Computed values

Calculations on Mg on the Al site at the (112)[11̄0] symmetric tilt grain boundary in θ-CuAl₂ (substituting for Al 0.9 Å from the boundary plane, one solute atom per 0.83 nm²) with r2SCAN meta-GGA (remark: not checked against measurements) yield an impurity segregation energy with respect to a substitutional lattice site in bulk CuAl₂ (negative if bound) of -0.37 eV.